According to DFT-HSE06, lanthanum zinc indium sulfide (LaZnInS3) (Pnma) has a calculated least direct gap of 1.77 eV and a calculated band gap with spin-orbit coupling of 1.77 eV.